DFT results

orthorhombic Ir6Ti5Zr (space group #71) by r2SCAN => Zr-site V_zz -5.53 ×10²¹ V/m², electric field gradient asymmetry η at the zirconium nucleus 0.61, abs(C_Q) for Zr 23.5 MHz, highest Zr NQR frequency 6.64 MHz
orthorhombic Bi3YbSr2Na3 (space group #38) by r²SCAN+rVV10 => Sr-site V_zz 4.23 ×10²¹ V/m², electric field gradient asymmetry η at the strontium nucleus 0.19, abs(C_Q) for Sr 31.2 MHz, highest Sr NQR frequency 5.19 MHz